r2SCAN meta-GGA run on Fr2Ga2Sb2O (C2/m) (remark: without LO-TO splitting) finished: ω_max(Γ) = 634 cm^-1
r2SCAN meta-GGA run on GaHCl (I4/mmm, no. 139) (remark: without LO-TO splitting) finished: ω_max(Γ) = 4391 cm^-1